{"compound": "Pd-Fe-Co-Ag compound Pd6FeCoAg4", "space_group": "I4/mmm, no. 139", "method": "GAM", "remark": "not the ground state", "average volume per atom [Å³ per atom]": 16.4}
{"compound": "CSScY", "space_group": "R3m, no. 160", "method": "MS-PBEl", "average volume per atom [Å³ per atom]": 17.4}